an extra Nb atom in amorphous NbN, relaxed from the largest voids, mean over sites
functional: PBEsol on r2SCAN geometries
remark: the same calculation in r2SCAN missed its lab check; a learned potential made the glass; an estimate, as the glass settled further at some sites; the glass settled further at some sites; other atoms move most in some hops; single hops understate the barrier to diffusion
solution energy at the easiest hop's saddle (against bulk Nb): 1.58 eV